{"formula": "corundum (aluminum oxide)", "case": "Y(Al)-V(O) complex, charge 0, atom: Y with 9 O at 2.08 to 3.04 Å, part of the defect", "xc": "r²SCAN", "remark": "the vacancy's electrons may be shared out unevenly", "Y Bader charge q (ground state) [e]": 1.97}
{"formula": "fluorinated (111) surface of cubic bixbyite Y₂O₃ with 3.1 bridging F atoms per nm²", "case": "surface Y atom (bonded to 5 O, and to O of the adsorbate; 1.4 Å below the adsorbate-free surface's top heavy atom; one of 3 alike) beside reacted acetic acid (split into C2H3O2 (on Y) and H (on O)), adsorption density 0.52 nm⁻²", "xc": "r2SCAN on r2SCAN+rVV10 geometries", "remark": "other products may be lower", "ground-state q_Bader(Y) [e]": 2.23, "final-state Bader charge of Y, including the core-hole charge [e]": 2.54}